{"formula": "Si on Ga's site near the interface of Si3N4 on the polar faces of Al0.25Ga0.75N", "case": "5.8 Å into the Al0.25Ga0.75N from interface 1, the metal face, (0001), of Al0.25Ga0.75N against Si3N4, at a site bonded to 4 N", "xc": "HSE06", "remark": "one site in one model; shallow levels aren't counted", "sole stable charge state within the Al0.25Ga0.75N band gap [e]": 1}
{"formula": "CHOH on acac-precovered Ru(0001) (2.5 acac/nm²)", "case": "1.59 nm² cell, acac: acetylacetonate", "xc": "optB88-vdW//rev-vdW-DF2", "remark": "the same calculation in rev-vdW-DF2 missed its lab check on clean surfaces; an adsorbed state may be short-lived; the clean surface's cell may differ in width", "adsorption energy relative to that on the clean surface (positive = destabilized) [eV]": -0.09}